Relaxed structures from a DFT study of a free-standing (-111) film of 6 cation layers cut from monoclinic (P21/c) HfO2; with 2 H2O taken up on each face, doped with 1 Si for Hf per 44 Å² cell

They can include metastable forms, forms that only their symmetry keeps from distorting, and reference structures, such as a clean host or a free molecule. Many lattices were held, and may come from another functional. Learned potentials proposed many of the starting structures, and made any amorphous part.

A film (8 H, 23 Hf, 52 O and 1 Si atoms), relaxed in r2SCAN+rVV10:
84
Lattice="6.6928 0 0 3.2212 6.5086 0 0 0 34.8" pbc="T T F"
H 1.564 0.814 6.977
H 5.021 0.205 7.124
O 4.82 1.146 7.225
H 3.81 1.202 7.181
O 2.223 1.248 7.525
H 1.735 3.418 7.76
O 8.478 4.285 8.198
O 5.545 3.586 8.747
O 0.189 0.054 8.91
Hf 3.636 4.471 9.298
Hf 5.381 1.557 9.389
O 3.436 2.439 9.455
O 7.236 6.454 9.533
Hf 2.087 0.882 9.575
Hf 7.04 4.468 9.873
O 7.332 2.298 10.168
O 5.133 5.402 10.454
O 2.311 4.602 10.777
O 5.182 1.808 11.418
O 2.365 1.126 11.805
O 6.851 4.217 11.998
Hf 7.097 2.018 12.31
O 3.434 6.508 12.526
Hf 5.362 5.634 12.604
O 4.071 4.05 12.837
Hf 8.824 4.948 12.781
Hf 3.881 2.032 12.998
O 7.33 6.353 13.34
O 1.899 2.95 13.535
O 5.807 2.177 13.895
O 5.169 5.99 14.602
O 9.075 5.213 14.96
O 3.644 1.803 15.144
Hf 7.1 6.126 15.479
O 6.908 4.102 15.63
Hf 2.148 3.206 15.724
Hf 5.615 2.533 15.897
O 0.85 1.646 15.998
Hf 3.872 6.137 16.176
O 4.124 3.944 16.48
O 5.373 0.538 16.691
O 5.809 6.278 17.058
O 1.958 3.562 17.719
O 5.864 2.788 18.103
O 3.645 5.911 18.306
Hf 3.89 3.714 18.61
O 3.701 1.697 18.827
Hf 5.624 0.802 18.911
Hf 2.4 0.124 19.051
O 7.545 5.748 19.132
Hf 7.361 3.729 19.301
O 0.911 1.531 19.653
O 5.386 4.637 19.814
O 2.587 3.915 20.162
O 5.464 1.085 20.937
O 2.638 0.365 21.249
O 7.126 3.465 21.427
Hf 0.695 1.288 21.764
Hf 5.629 4.853 22.015
O 3.725 5.799 22.043
O 4.317 3.289 22.143
Hf 2.407 4.194 22.182
Hf 4.101 1.295 22.487
O 7.6 5.604 22.754
O 2.177 2.21 22.949
O 6.036 1.648 23.452
O 5.497 4.903 24.043
O 2.686 4.433 24.276
O 3.788 0.899 24.52
Hf 7.409 5.357 24.877
Si 6.533 1.875 24.999
O 1.05 0.801 25.127
O 7.362 3.275 25.144
Hf 2.611 2.376 25.294
Hf 4.145 5.262 25.532
O 5.657 1.765 26.344
O 3.943 3.475 26.331
O 8.898 5.793 26.304
H 4.994 2.524 26.519
O 6.018 5.56 26.468
H 5.564 0.185 26.693
H 6.004 6.456 26.922
O 2.426 1.533 27.137
H 2.913 1.998 27.823

A film (8 H, 23 Hf, 52 O and 1 Si atoms), relaxed in r2SCAN+rVV10:
84
Lattice="6.6928 0 0 3.2212 6.5086 0 0 0 34.7" pbc="T T F"
H 1.553 0.818 6.981
H 5.008 0.204 7.12
O 4.809 1.146 7.222
H 3.799 1.204 7.181
O 2.212 1.253 7.528
H 1.727 3.41 7.763
O 8.469 4.279 8.199
O 5.536 3.582 8.746
O 0.18 0.05 8.908
Hf 3.626 4.467 9.298
Hf 5.372 1.553 9.388
O 3.427 2.436 9.458
O 7.226 6.45 9.528
Hf 2.077 0.878 9.577
Hf 7.031 4.465 9.873
O 7.322 2.294 10.168
O 5.124 5.398 10.454
O 2.301 4.602 10.777
O 5.173 1.8 11.417
O 2.356 1.12 11.805
O 6.842 4.212 11.998
Hf 7.088 2.013 12.309
O 3.426 6.504 12.531
Hf 5.352 5.629 12.605
O 4.06 4.044 12.832
Hf 8.815 4.943 12.782
Hf 3.871 2.028 12.998
O 7.321 6.348 13.342
O 1.889 2.945 13.536
O 5.797 2.178 13.893
O 5.161 5.978 14.603
O 9.066 5.205 14.961
O 3.635 1.797 15.143
Hf 7.091 6.12 15.48
O 6.901 4.096 15.64
Hf 2.14 3.199 15.726
Hf 5.606 2.527 15.895
O 0.84 1.639 15.992
Hf 3.863 6.131 16.177
O 4.117 3.937 16.481
O 5.365 0.533 16.689
O 5.799 6.28 17.058
O 1.955 3.542 17.724
O 5.855 2.78 18.106
O 3.636 5.9 18.305
Hf 3.884 3.704 18.611
O 3.695 1.689 18.842
Hf 5.616 0.79 18.912
Hf 2.393 0.113 19.052
O 7.535 5.733 19.115
Hf 7.35 3.719 19.301
O 0.907 1.519 19.652
O 5.372 4.63 19.82
O 2.584 3.916 20.172
O 5.455 1.047 20.932
O 2.643 0.332 21.259
O 7.113 3.465 21.411
Hf 0.683 1.277 21.769
Hf 5.634 4.84 22.026
O 3.725 5.784 22.099
O 4.329 3.279 22.168
Hf 2.411 4.169 22.18
Hf 4.088 1.288 22.49
O 7.623 5.553 22.807
O 2.155 2.227 22.907
O 6.067 1.595 23.423
O 5.479 4.986 24.057
O 3.624 0.867 24.441
O 2.734 4.33 24.361
Hf 7.418 5.361 24.89
Si 6.348 1.718 25.05
O 1.161 0.955 25.29
O 7.317 3.209 25.272
Hf 2.638 2.399 25.38
Hf 4.084 5.468 25.437
O 5.748 0.096 25.582
O 5.011 2.535 25.787
H 5.382 3.263 26.306
O 5.957 5.484 26.501
O 3.164 4.147 26.775
H 6.017 6.387 26.951
O 2.797 1.482 27.225
H 3.62 1.673 27.683
H 3.222 3.992 27.719

A film (8 H, 23 Hf, 52 O and 1 Si atoms), relaxed in r2SCAN+rVV10:
84
Lattice="6.6928 0 0 3.2212 6.5086 0 0 0 34.9" pbc="T T F"
H 1.569 0.849 6.999
H 5.026 0.236 7.144
H 3.818 1.235 7.199
O 4.828 1.178 7.243
O 2.228 1.284 7.546
H 1.743 3.445 7.781
O 8.485 4.314 8.217
O 5.551 3.615 8.767
O 0.196 0.084 8.93
Hf 3.641 4.5 9.319
Hf 5.387 1.587 9.409
O 3.442 2.469 9.479
O 7.241 6.483 9.547
Hf 2.093 0.911 9.595
Hf 7.046 4.498 9.893
O 7.338 2.328 10.189
O 5.14 5.432 10.475
O 2.316 4.636 10.797
O 5.189 1.832 11.439
O 2.372 1.153 11.826
O 6.858 4.246 12.019
Hf 7.103 2.046 12.331
O 0.22 0.029 12.554
Hf 5.368 5.663 12.626
Hf 8.831 4.975 12.803
O 4.076 4.077 12.851
Hf 3.887 2.061 13.02
O 7.337 6.381 13.364
O 1.905 2.978 13.558
O 5.812 2.213 13.916
O 5.177 6.007 14.625
O 9.082 5.236 14.983
O 3.651 1.83 15.167
Hf 7.107 6.151 15.501
O 6.916 4.128 15.665
Hf 2.155 3.23 15.751
Hf 5.622 2.559 15.919
O 0.854 1.67 16.012
Hf 3.879 6.161 16.199
O 4.131 3.968 16.508
O 5.38 0.563 16.713
O 5.815 6.314 17.079
O 1.967 3.57 17.748
O 5.872 2.806 18.129
O 3.652 5.933 18.328
Hf 3.897 3.734 18.64
Hf 5.631 0.822 18.931
O 3.71 1.718 18.871
Hf 2.41 0.138 19.073
O 7.552 5.766 19.135
Hf 7.365 3.753 19.33
O 0.923 1.549 19.681
O 5.394 4.658 19.838
O 2.591 3.951 20.191
O 5.474 1.081 20.959
O 2.654 0.362 21.277
O 7.134 3.491 21.455
Hf 0.706 1.299 21.777
O 4.33 3.298 22.14
Hf 5.64 4.866 22.07
O 3.733 5.817 22.099
Hf 2.419 4.206 22.211
Hf 4.107 1.312 22.5
O 7.637 5.619 22.825
O 2.18 2.222 22.95
O 6.044 1.689 23.461
O 5.48 4.95 24.08
O 2.783 4.337 24.315
O 3.782 0.954 24.536
Si 6.543 1.942 24.992
Hf 7.431 5.41 24.95
O 1.092 0.889 25.116
O 7.374 3.326 25.178
Hf 2.625 2.402 25.316
Hf 4.094 5.388 25.535
O 8.912 5.952 26.178
O 5.62 1.866 26.315
H 5.509 0.863 26.512
O 3.886 3.622 26.537
O 5.984 5.584 26.499
H 4.655 3.051 26.784
H 6.007 6.447 26.996
O 2.452 1.579 27.166
H 2.828 2.068 27.901

A film (8 H, 23 Hf, 52 O and 1 Si atoms), relaxed in r2SCAN+rVV10:
84
Lattice="6.6928 0 0 3.2212 6.5086 0 0 0 34.8" pbc="T T F"
H 1.584 0.812 6.982
H 5.041 0.206 7.126
O 4.84 1.147 7.227
H 3.829 1.203 7.184
O 2.243 1.247 7.53
H 1.753 3.419 7.763
O 8.496 4.286 8.201
O 5.564 3.587 8.748
O 0.208 0.055 8.912
Hf 3.654 4.471 9.3
Hf 5.401 1.558 9.391
O 3.455 2.439 9.457
O 7.256 6.455 9.537
Hf 2.106 0.883 9.579
Hf 7.059 4.469 9.876
O 7.35 2.299 10.17
O 5.152 5.403 10.457
O 2.33 4.602 10.78
O 5.2 1.812 11.42
O 2.383 1.128 11.808
O 6.869 4.219 12.002
Hf 7.115 2.02 12.313
O 0.23 0.001 12.526
Hf 5.379 5.637 12.607
O 4.088 4.053 12.843
Hf 8.841 4.95 12.784
Hf 3.898 2.035 13.001
O 7.346 6.355 13.342
O 1.916 2.952 13.539
O 5.825 2.176 13.899
O 5.184 5.999 14.604
O 9.091 5.217 14.961
O 3.66 1.807 15.148
Hf 7.117 6.13 15.481
O 6.923 4.105 15.625
Hf 2.165 3.21 15.726
Hf 5.63 2.54 15.9
O 0.867 1.652 16.01
Hf 3.888 6.14 16.178
O 4.138 3.949 16.482
O 5.39 0.542 16.692
O 5.827 6.274 17.061
O 1.971 3.583 17.72
O 5.879 2.801 18.104
O 3.661 5.917 18.31
Hf 3.903 3.723 18.617
O 3.713 1.703 18.805
Hf 5.64 0.811 18.905
Hf 2.415 0.138 19.051
O 7.562 5.758 19.148
Hf 7.383 3.735 19.304
O 0.922 1.542 19.65
O 5.407 4.646 19.816
O 2.601 3.9 20.173
O 5.466 1.116 20.922
O 2.652 0.385 21.251
O 7.148 3.482 21.451
Hf 0.699 1.296 21.776
Hf 5.648 4.872 21.992
O 3.727 5.803 22.006
O 4.337 3.301 22.125
Hf 2.413 4.221 22.206
Hf 4.129 1.327 22.481
O 7.591 5.636 22.832
O 2.171 2.187 23.01
O 6.06 1.528 23.415
O 5.458 4.986 24.016
O 2.808 4.323 24.229
O 4.042 1.195 24.635
Hf 7.264 5.385 25.012
Si 5.903 1.285 25.073
O 0.945 1.032 25.204
Hf 2.428 2.516 25.253
Hf 4.132 5.432 25.472
O 7.622 3.66 25.839
O 8.925 6.3 25.787
O 5.661 2.382 26.252
H 6.494 2.974 26.32
O 5.882 5.704 26.423
O 3.642 3.775 26.576
H 4.486 3.243 26.68
H 2.683 0.506 27.068
O 2.609 1.526 27.21
H 3.282 1.844 27.818

A film (8 H, 23 Hf, 52 O and 1 Si atoms), relaxed in r2SCAN+rVV10:
84
Lattice="6.6928 0 0 3.2212 6.5086 0 0 0 34.7" pbc="T T F"
H 1.473 0.845 6.985
H 4.929 0.228 7.124
H 3.722 1.228 7.183
O 4.732 1.17 7.225
O 2.133 1.28 7.532
H 8.343 3.433 7.768
O 8.391 4.302 8.204
O 5.457 3.605 8.751
O 0.102 0.074 8.912
Hf 3.547 4.491 9.304
Hf 5.293 1.577 9.392
O 3.348 2.46 9.465
O 7.146 6.474 9.529
Hf 1.999 0.902 9.579
Hf 6.953 4.489 9.877
O 7.245 2.318 10.173
O 5.046 5.422 10.459
O 8.915 4.629 10.782
O 5.095 1.819 11.421
O 2.278 1.141 11.808
O 6.764 4.237 12.002
Hf 7.011 2.036 12.311
O 0.128 0.02 12.544
Hf 5.275 5.652 12.608
O 3.982 4.068 12.832
Hf 8.736 4.965 12.789
Hf 3.79 2.052 13.001
O 7.242 6.371 13.35
O 1.811 2.968 13.537
O 5.716 2.21 13.891
O 5.086 5.989 14.61
O 8.99 5.222 14.969
O 3.557 1.821 15.147
Hf 7.012 6.141 15.489
O 6.822 4.12 15.648
Hf 2.06 3.221 15.74
Hf 5.531 2.552 15.888
O 7.45 1.657 15.977
Hf 3.797 6.151 16.179
O 4.039 3.954 16.496
O 5.293 0.558 16.679
O 5.719 6.317 17.069
O 1.863 3.537 17.731
O 5.781 2.791 18.116
O 3.577 5.928 18.319
Hf 3.783 3.697 18.612
Hf 5.555 0.797 18.869
O 3.627 1.692 18.901
O 7.457 5.736 19.031
Hf 2.334 0.11 19.092
Hf 7.235 3.756 19.346
O 0.917 1.575 19.732
O 5.241 4.615 19.877
O 2.458 3.906 20.138
O 5.469 1.032 20.853
O 2.691 0.058 21.308
O 6.917 3.862 21.493
Hf 0.676 1.165 21.791
Si 5.377 4.751 21.831
O 3.817 5.67 21.897
O 4.364 3.354 22.031
Hf 2.342 4.221 22.11
Hf 4.144 1.266 22.379
O 2.197 2.199 22.752
O 8 5.818 22.84
O 6.07 1.658 23.25
O 5.592 5.068 23.583
O 2.705 4.278 24.211
O 3.938 1.021 24.51
Hf 7.518 5.331 24.745
O 1.187 0.832 25.015
Hf 2.516 2.397 25.134
Hf 4.255 5.301 25.13
O 7.308 3.346 25.227
Hf 5.918 1.752 25.258
O 4.443 3.251 25.75
O 9.047 6.202 25.802
O 6.008 5.558 26.306
H 5.998 6.444 26.72
O 2.411 1.871 27.133
H 7.477 1.934 27.509
O 6.478 2.025 27.461
H 6.315 2.971 27.581
H 3.065 2.269 27.715

A film (8 H, 23 Hf, 52 O and 1 Si atoms), relaxed in r2SCAN+rVV10:
84
Lattice="6.6928 0 0 3.2212 6.5086 0 0 0 34.6" pbc="T T F"
H 1.477 0.877 6.986
H 4.934 0.251 7.123
O 4.739 1.194 7.227
H 3.73 1.255 7.185
O 2.137 1.309 7.535
H 8.353 3.44 7.769
O 8.399 4.311 8.203
O 5.464 3.618 8.751
O 0.11 0.09 8.91
Hf 3.555 4.505 9.301
Hf 5.301 1.591 9.397
O 3.357 2.475 9.475
O 7.152 6.488 9.524
Hf 2.005 0.918 9.58
Hf 6.961 4.503 9.874
O 7.251 2.332 10.178
O 5.053 5.438 10.454
O 8.92 4.652 10.777
O 5.105 1.824 11.427
O 2.284 1.156 11.813
O 6.773 4.25 12
Hf 7.015 2.05 12.321
O 0.134 0.034 12.558
Hf 5.282 5.665 12.601
O 3.985 4.078 12.806
Hf 8.746 4.972 12.785
Hf 3.798 2.069 13.006
O 7.254 6.383 13.349
O 1.816 2.981 13.552
O 5.723 2.246 13.901
O 5.096 5.962 14.602
O 9 5.215 14.968
O 3.561 1.837 15.143
Hf 7.025 6.147 15.472
O 6.846 4.133 15.713
Hf 2.073 3.222 15.764
Hf 5.531 2.566 15.911
O 7.455 1.668 15.984
Hf 3.793 6.154 16.169
O 4.04 3.955 16.529
O 5.295 0.569 16.663
O 5.72 6.369 17.022
O 1.919 3.5 17.797
O 5.766 2.798 18.121
O 3.556 5.89 18.277
Hf 3.795 3.718 18.675
Hf 5.563 0.787 18.874
O 3.636 1.722 18.91
Hf 2.339 0.135 19.01
O 7.469 5.725 19.01
Hf 7.27 3.724 19.325
O 0.874 1.504 19.591
O 5.295 4.687 19.76
O 2.433 4.014 20.435
O 5.396 0.973 20.854
O 2.654 0.297 21.218
O 6.766 3.25 21.249
Hf 0.67 1.313 21.726
Hf 5.676 4.809 21.885
O 3.691 5.764 21.981
O 4.134 3.386 22.105
Si 2.685 4.437 22.124
Hf 4.101 1.361 22.339
O 7.811 5.231 22.516
O 2.146 2.134 22.894
O 5.999 1.603 23.254
O 5.586 5.074 23.864
O 2.752 4.344 24.006
O 3.937 0.846 24.41
Hf 7.525 5.198 24.682
Hf 2.486 2.309 24.997
O 1.123 0.75 25.082
O 7.328 3.264 25.193
Hf 5.888 1.633 25.264
Hf 4.212 5.24 25.308
O 4.372 3.13 25.691
O 8.983 6.083 25.85
O 6.032 5.44 26.388
H 6.073 6.325 26.802
O 2.397 1.77 27.048
H 7.527 1.882 27.422
O 6.513 1.986 27.419
H 3.044 2.201 27.614
H 6.369 2.934 27.55

A film (8 H, 23 Hf, 52 O and 1 Si atoms), relaxed in r2SCAN+rVV10:
84
Lattice="6.6928 0 0 3.2212 6.5086 0 0 0 34.6" pbc="T T F"
H 1.479 0.896 7.002
H 4.935 0.268 7.138
O 4.741 1.21 7.241
H 3.732 1.272 7.2
O 2.139 1.329 7.551
H 8.356 3.453 7.784
O 8.402 4.324 8.217
O 5.466 3.632 8.766
O 0.112 0.106 8.924
Hf 3.557 4.52 9.316
Hf 5.303 1.605 9.413
O 3.359 2.491 9.494
O 7.153 6.503 9.535
Hf 2.007 0.934 9.596
Hf 6.962 4.518 9.888
O 7.253 2.347 10.194
O 5.055 5.454 10.469
O 8.921 4.672 10.79
O 5.108 1.833 11.444
O 2.286 1.169 11.829
O 6.775 4.264 12.014
Hf 7.017 2.064 12.338
O 0.138 0.049 12.581
Hf 5.285 5.678 12.617
O 3.986 4.091 12.815
Hf 8.749 4.985 12.8
Hf 3.801 2.082 13.022
O 7.257 6.395 13.365
O 1.819 2.995 13.566
O 5.723 2.266 13.918
O 5.101 5.965 14.62
O 9 5.226 14.984
O 3.563 1.845 15.158
Hf 7.028 6.157 15.487
O 6.85 4.144 15.74
Hf 2.076 3.23 15.782
Hf 5.532 2.578 15.93
O 7.455 1.674 15.994
Hf 3.794 6.16 16.184
O 4.042 3.964 16.545
O 5.294 0.579 16.684
O 5.723 6.387 17.041
O 1.925 3.49 17.813
O 5.768 2.804 18.145
O 3.555 5.893 18.285
Hf 3.792 3.726 18.708
Hf 5.57 0.791 18.888
Hf 2.343 0.141 19.022
O 3.646 1.723 18.956
O 7.472 5.732 19.045
Hf 7.278 3.727 19.348
O 0.87 1.489 19.616
O 5.296 4.715 19.782
O 2.453 3.976 20.433
O 5.405 0.954 20.879
O 6.736 3.238 21.239
O 2.623 0.331 21.303
Hf 0.652 1.291 21.746
Hf 5.678 4.819 21.912
O 3.656 5.716 22.015
O 4.199 3.395 22.141
Si 2.658 4.303 22.176
Hf 4.108 1.4 22.324
O 7.803 5.181 22.556
O 2.131 2.439 22.763
O 6 1.621 23.264
O 5.594 5.118 23.895
O 2.778 4.397 24.102
O 3.892 0.922 24.37
Hf 7.535 5.264 24.692
O 1.154 0.834 25.018
Hf 2.509 2.401 25.003
O 7.335 3.333 25.212
Hf 5.9 1.723 25.265
Hf 4.228 5.332 25.323
O 4.404 3.189 25.714
O 8.988 6.202 25.851
O 6.046 5.525 26.411
H 6.1 6.408 26.824
O 2.41 1.874 27.039
H 7.541 1.967 27.435
O 6.528 2.055 27.434
H 3.069 2.297 27.598
H 6.374 3.003 27.558

A film (8 H, 23 Hf, 52 O and 1 Si atoms), relaxed in r2SCAN+rVV10:
84
Lattice="6.6928 0 0 3.2212 6.5086 0 0 0 34.8" pbc="T T F"
H 1.489 0.932 6.983
H 4.946 0.31 7.127
H 3.739 1.312 7.183
O 4.749 1.253 7.226
O 2.149 1.366 7.53
H 8.361 3.515 7.766
O 8.408 4.384 8.201
O 5.473 3.687 8.751
O 0.119 0.158 8.911
Hf 3.564 4.574 9.302
Hf 5.31 1.66 9.393
O 3.941 0.048 9.526
O 3.365 2.543 9.469
Hf 2.016 0.985 9.578
Hf 6.969 4.572 9.875
O 7.262 2.401 10.174
O 5.062 5.506 10.455
O 8.929 4.719 10.778
O 5.113 1.894 11.422
O 2.294 1.223 11.81
O 6.781 4.32 12
Hf 7.026 2.119 12.314
O 0.145 0.103 12.554
Hf 5.292 5.733 12.606
O 3.994 4.148 12.813
Hf 8.754 5.046 12.786
Hf 3.808 2.136 13.001
O 7.261 6.453 13.352
O 1.826 3.052 13.543
O 5.73 2.305 13.89
O 5.104 6.038 14.609
O 9.009 5.292 14.971
O 3.575 1.905 15.145
Hf 7.03 6.219 15.485
Hf 2.073 3.297 15.745
O 6.841 4.2 15.686
O 7.463 1.732 15.943
Hf 5.545 2.62 15.897
Hf 3.809 6.233 16.179
O 4.053 4.025 16.519
O 5.305 0.626 16.69
O 5.737 6.452 17.046
O 1.875 3.588 17.76
O 5.827 2.808 18.086
O 3.578 6.004 18.301
Hf 3.829 3.776 18.622
Hf 5.585 0.87 18.907
O 3.675 1.788 18.979
Hf 2.346 0.164 19.067
O 7.493 5.82 19.051
Hf 7.252 3.827 19.315
O 0.849 1.611 19.727
O 5.346 4.688 19.652
O 2.489 4.101 20.216
O 5.517 0.921 21.003
O 2.57 0.391 21.208
O 7.021 3.542 21.561
Hf 0.766 1.173 21.823
O 4.315 3.278 22.007
Hf 2.454 4.308 22.187
Hf 4.011 1.086 22.381
Si 5.772 3.558 22.614
O 3.703 5.916 22.767
O 2.201 2.258 22.917
O 7.813 5.713 22.892
O 6.022 2.069 23.335
O 5.727 4.672 23.775
O 2.571 4.262 24.34
O 3.918 0.975 24.539
Hf 7.485 5.325 24.914
Hf 4.137 5.438 24.927
O 1.081 0.912 24.995
Hf 2.49 2.393 25.201
Hf 5.856 1.818 25.443
O 7.306 3.355 25.543
O 4.372 3.223 25.778
O 9.017 6.256 25.887
O 5.833 5.617 26.242
H 5.802 6.48 26.714
O 2.358 1.709 27.189
H 7.447 1.795 27.599
O 6.443 1.934 27.618
H 2.996 2.059 27.817
H 6.351 2.88 27.798

A film (8 H, 23 Hf, 52 O and 1 Si atoms), relaxed in r2SCAN+rVV10:
84
Lattice="6.6928 0 0 3.2212 6.5086 0 0 0 34.8" pbc="T T F"
H 1.379 1.128 7.018
H 4.826 0.436 7.138
H 3.644 1.46 7.216
O 4.65 1.381 7.254
O 2.041 1.546 7.576
H 8.286 3.544 7.812
O 8.319 4.423 8.235
O 5.373 3.741 8.785
O 6.718 0.245 8.918
Hf 3.465 4.649 9.332
Hf 5.214 1.725 9.438
O 3.828 0.125 9.498
Hf 1.916 1.061 9.607
O 3.277 2.626 9.582
Hf 6.865 4.652 9.893
O 7.164 2.468 10.232
O 4.962 5.593 10.462
O 8.811 4.877 10.779
O 5.048 1.875 11.49
O 2.179 1.261 11.839
O 6.668 4.368 11.997
Hf 6.927 2.179 12.347
O 6.762 0.19 12.712
O 3.888 4.18 12.7
Hf 5.203 5.766 12.654
Hf 8.674 5.103 12.792
Hf 3.671 2.184 13.002
O 7.219 6.476 13.357
O 1.704 3.141 13.504
O 5.566 2.539 14.035
O 5.041 5.925 14.637
O 3.214 1.739 14.954
O 9.071 5.217 14.999
Hf 7.026 6.328 15.511
Si 5.827 2.982 15.619
Hf 2.128 3.257 15.708
O 6.859 4.253 15.698
O 7.153 1.898 15.871
Hf 3.746 6.354 16.147
O 4.404 3.547 16.323
O 5.273 0.505 16.725
O 2.446 0.104 16.992
O 2.076 3.448 17.671
O 5.934 2.721 18.237
O 3.659 5.78 18.167
Hf 4.01 3.587 18.563
Hf 5.645 0.736 18.866
O 3.745 1.621 18.916
Hf 2.421 0.059 19.045
O 7.544 5.644 18.992
Hf 7.433 3.649 19.292
O 0.951 1.406 19.634
O 5.405 4.602 19.813
O 2.675 3.835 20.132
O 5.497 0.954 20.896
O 2.701 0.278 21.244
O 7.191 3.391 21.389
Hf 0.718 1.185 21.776
Hf 5.694 4.792 21.989
O 3.769 5.689 22.005
Hf 2.473 4.1 22.148
O 4.391 3.215 22.185
Hf 4.2 1.205 22.458
O 7.668 5.504 22.772
O 2.237 2.113 22.956
O 6.111 1.462 23.348
O 5.527 5.085 23.999
O 2.697 4.319 24.312
O 3.966 0.916 24.59
Hf 7.483 5.251 24.896
Hf 2.519 2.332 25.188
O 1.167 0.772 25.277
O 7.294 3.27 25.27
Hf 5.917 1.661 25.38
Hf 4.193 5.252 25.467
O 4.413 3.157 25.865
O 8.978 6.143 26.018
O 6.039 5.454 26.565
H 6.081 6.328 26.994
O 2.394 1.911 27.231
O 6.487 2.044 27.55
H 7.496 1.976 27.587
H 6.3 2.988 27.659
H 3.053 2.342 27.782

A film (8 H, 23 Hf, 52 O and 1 Si atoms), relaxed in r2SCAN+rVV10:
84
Lattice="6.6928 0 0 3.2212 6.5086 0 0 0 34.7" pbc="T T F"
H 1.419 0.967 7.017
H 4.86 0.314 7.136
H 3.667 1.328 7.212
O 4.676 1.258 7.247
O 2.077 1.395 7.571
H 8.311 3.469 7.822
O 8.349 4.345 8.248
O 5.405 3.662 8.791
O 6.754 0.137 8.936
Hf 5.247 1.634 9.419
Hf 3.497 4.553 9.35
O 3.866 0.022 9.518
O 3.304 2.523 9.539
Hf 1.955 0.958 9.612
Hf 6.902 4.554 9.911
O 7.2 2.378 10.21
O 4.996 5.485 10.503
O 8.857 4.735 10.819
O 5.058 1.808 11.45
O 2.231 1.173 11.845
O 6.712 4.291 12.029
Hf 6.968 2.083 12.332
O 0.097 0.078 12.664
Hf 5.23 5.69 12.674
O 3.922 4.11 12.831
Hf 8.683 5.024 12.835
Hf 3.741 2.091 13.02
O 7.191 6.405 13.424
O 1.758 3.024 13.55
O 5.661 2.334 13.887
O 5.08 5.921 14.709
O 8.923 5.243 15.026
O 3.498 1.821 15.133
Hf 6.943 6.166 15.596
Hf 2.037 3.22 15.744
O 6.805 4.157 15.827
O 7.405 1.656 15.903
Hf 5.503 2.571 15.872
Hf 3.733 6.166 16.235
O 4.033 3.924 16.474
O 5.228 0.649 16.669
O 5.612 6.411 17.315
O 1.877 3.38 17.732
O 3.191 5.673 18.123
O 5.783 2.768 18.19
Hf 3.821 3.719 18.591
Hf 5.615 0.75 18.832
O 3.598 1.631 18.893
Si 2.587 0.23 19.053
O 7.358 5.829 19.058
Hf 7.278 3.829 19.187
O 1.062 1.105 19.455
O 5.277 4.915 19.635
O 2.487 3.975 20.098
O 5.519 1.045 20.81
O 2.728 0.356 21.103
O 7.057 3.403 21.232
Hf 0.74 1.215 21.62
Hf 5.64 4.876 21.857
O 4.335 3.285 21.986
O 3.736 5.757 21.977
Hf 2.412 4.164 22.086
Hf 4.194 1.286 22.352
O 7.62 5.549 22.663
O 2.204 2.176 22.844
O 6.092 1.538 23.235
O 5.496 5.109 23.889
O 2.658 4.361 24.227
O 3.934 0.972 24.471
Hf 7.442 5.302 24.799
Hf 2.487 2.378 25.098
O 1.14 0.818 25.165
O 7.269 3.323 25.192
Hf 5.891 1.712 25.259
Hf 4.163 5.301 25.357
O 4.382 3.205 25.763
O 8.944 6.199 25.904
O 6.005 5.515 26.458
H 6.041 6.392 26.884
O 2.377 1.929 27.133
O 6.45 2.077 27.45
H 7.455 2.002 27.493
H 6.27 3.022 27.557
H 3.041 2.355 27.683

A film (8 H, 23 Hf, 52 O and 1 Si atoms), relaxed in r2SCAN+rVV10:
84
Lattice="6.6928 0 0 3.2212 6.5086 0 0 0 34.6" pbc="T T F"
H 1.419 1.017 6.982
H 4.871 0.32 7.091
H 3.687 1.343 7.174
O 4.692 1.263 7.211
O 2.084 1.438 7.534
H 8.332 3.423 7.742
O 8.364 4.305 8.162
O 5.418 3.626 8.715
O 0.07 0.133 8.859
Hf 3.516 4.535 9.248
Hf 5.262 1.609 9.396
O 3.873 0.012 9.464
O 3.327 2.517 9.529
Hf 1.956 0.961 9.569
Hf 6.911 4.528 9.821
O 7.2 2.353 10.185
O 5.002 5.477 10.396
O 8.862 4.76 10.7
O 5.096 1.764 11.451
O 2.216 1.162 11.801
O 6.71 4.244 11.92
Hf 6.95 2.07 12.35
Hf 5.256 5.653 12.554
O 0.116 0.067 12.655
O 3.937 4.072 12.671
Hf 8.72 4.995 12.691
Hf 3.739 2.072 12.981
O 7.245 6.34 13.266
O 1.754 3.071 13.445
O 5.615 2.324 14.065
O 5.096 5.793 14.545
O 3.196 1.585 14.876
O 9.002 5.189 14.98
Hf 7.035 6.146 15.392
Hf 2.15 3.164 15.6
O 6.816 4.047 15.67
O 7.359 1.746 15.825
Si 5.806 2.641 15.788
Hf 3.797 6.261 15.988
O 4.299 3.506 16.224
O 5.282 0.844 16.407
O 5.71 6.415 16.905
O 2.059 3.473 17.572
O 5.954 2.777 17.932
O 3.58 5.83 18.023
Hf 3.982 3.637 18.38
Hf 5.646 0.798 18.69
O 3.748 1.669 18.748
O 7.569 5.708 18.807
Hf 2.424 0.103 18.897
Hf 7.429 3.704 19.117
O 0.936 1.466 19.462
O 5.419 4.626 19.63
O 2.655 3.888 19.984
O 5.489 1.028 20.714
O 2.697 0.32 21.082
O 7.178 3.437 21.235
Hf 0.71 1.238 21.609
Hf 5.685 4.834 21.828
O 3.761 5.739 21.827
O 4.382 3.264 22.03
Hf 2.461 4.15 21.984
Hf 4.192 1.254 22.292
O 7.661 5.557 22.608
O 2.23 2.157 22.791
O 6.101 1.502 23.181
O 5.518 5.135 23.835
O 2.687 4.368 24.152
O 3.958 0.966 24.426
Hf 7.475 5.301 24.733
Hf 2.51 2.381 25.024
O 1.158 0.821 25.114
O 7.283 3.319 25.101
Hf 5.908 1.709 25.215
Hf 4.184 5.301 25.304
O 4.405 3.205 25.702
O 8.969 6.192 25.857
O 6.031 5.502 26.402
H 6.074 6.376 26.832
O 2.383 1.965 27.068
H 7.486 2.028 27.423
O 6.477 2.094 27.386
H 6.288 3.038 27.494
H 3.043 2.395 27.618
